DFT results

Q: What does hybrid DFT (HSE06) give for La8HoSc7O24 [P-1] (NSP calculation)?
A: The mean atomic volume is 13.5 Å³/atom.

Task: estimate the DFT (r2SCAN) result for HgP2 [P4_32_12].
Answer: mean atomic volume 23.0 Å³/atom